rVV10 gives C$_{24}$H$_{16}$F$_4$I$_2$N$_2$ (P-1) (+2.4% uniaxial strain along [010]) (remark: doubtful) an average electron effective mass of 5.76 m0.